Simulation summary

LiCd2GaS4 (I-42m) | PET-OMat-S (machine-learned potential) | Hill-averaged shear modulus GH 19.75 GPa | isotropic Young's modulus in the Voigt–Reuss–Hill (VRH) scheme 51.92 GPa | stiffness matrix element C11 63.42 GPa | stiffness matrix element C12 35.78 GPa | stiffness matrix element C13 39.41 GPa | stiffness matrix element C33 63.22 GPa
Nb2W3Mo4 (P-3m1), -0.5% biaxial strain in the (0001) plane | HSE | density of states N(E) averaged over approximately EF ± 0.2 eV 0.306 states/eV per atom | energy relative to the unstrained structure 1.098 meV atom⁻¹ | half-trace of the in-plane stress tensor (compression negative) -2.117 GPa
Ir2CoNi (C2/m) | DFT-LDA | net spin moment 0.50 μB/atom
LuTaN2O (Pmc2_1) | AM05 | atomic volume 12.3 A^3/atom
Na2CoSnI6 (R3) | GGA-PBEsol | net spin moment 0.24 μB/atom
LaNaOSe (P4/nmm) | r²SCAN (remark: doubtful) | electron band mass 0.42 m_0
IrRhPt4Al4 (C2/m) | AM05 | atomic volume 14.9 A^3/atom
Cd2GeSiAs4 (I-4) | r²SCAN | hole effective mass mh* harmonically averaged over directions 0.106 m_0